Within r²SCAN+rVV10, Cs3PrTm2Se6 (C2/m) is found to have a volume per atom of 32.2 Å3/atom.